intermediate in the homogeneous gas-phase conversion of SiCl(NH2)3 and NH3 into Si(NH2)4 and HCl via protolysis, singlet, whose only reacting bonds are the old H-N and the new Si-N | ωB97X-D3(BJ) | scissile Si–Cl bond distance 3.39 Å | Mayer bond order of the Si–Cl bond broken in the reaction 0.11 | scissile H–N bond distance 1.11 Å | Mayer bond order of the H–N bond broken in the reaction 0.71 | d(Si–N) for the bond formed by the reaction 1.84 Å | bond order (Mayer) of the Si–N bond formed on going from reactants to products 0.83
transition state for the gas-phase ligand-exchange reaction SnCl4 + SiF4 → SnCl3F + SiClF3, singlet path | ωB97X-D3(BJ) | bond-forming Si···Cl distance 2.18 Å | Mayer bond order between the bond-forming Si and Cl atoms 0.82
gas-phase ligand-exchange reaction SiH2ClCH3 + Al(CH3)3 → SiH2(CH3)2 + Al(CH3)2Cl | ωB97X-D3(BJ) | bond length r(Si–Cl) (reactant 1, reacting bond) 2.06 Å | BO_Mayer(Si–Cl) of the reacting bond in reactant 1 1.11 | Hirshfeld charge of Si in the first reactant 0.35 e | reacting Al-C bond distance in reactant 2 1.96 Å | Mayer bond index for the Al-C bond that reacts in the second reactant 1.05 | Hirshfeld charge at the Al center of the second reactant 0.59 e
intermediate minimum on the potential energy surface for the gas-phase ligand exchange IrCl(CO)3 + Si2H6 → IrH(CO)3 + SiH3SiH2Cl, singlet, whose only reacting bonds are the old Ir-Cl and the new Ir-H | ωB97X-D3(BJ) | d(Si–Cl) for the bond formed by the reaction 3.17 Å | bond order (Mayer) of the Si–Cl bond formed on going from reactants to products 0.08
transition state of the gas-phase ligand exchange BCl3 + Si(CH3)3(N(CH3)2) → BCl2N(CH3)2 + SiCl(CH3)3, singlet path | ωB97X-D3(BJ) | bond-forming Si···Cl distance 2.29 Å | Mayer bond order between the bond-forming Si and Cl atoms 0.68
gas-phase ligand-exchange reaction SiH2ClCH2CH3 + Zn(C2H5)2 → SiH2(CH2CH3)2 + Zn(C2H5)Cl | ωB97X-D3(BJ) | bond length r(Si–Cl) (reactant 1, reacting bond) 2.06 Å | BO_Mayer(Si–Cl) of the reacting bond in reactant 1 1.11 | Hirshfeld charge of Si in the first reactant 0.34 e | reacting Zn-C bond distance in reactant 2 1.96 Å | Mayer bond index for the Zn-C bond that reacts in the second reactant 0.97 | Hirshfeld charge at the Zn center of the second reactant 0.48 e
transition state for the gas-phase ligand-exchange reaction VCl4 + SiH(CH3)3 → VHCl3 + SiCl(CH3)3, doublet path | ωB97X-D3(BJ) | bond-forming Si···Cl distance 2.46 Å | Mayer bond order between the bond-forming Si and Cl atoms 0.48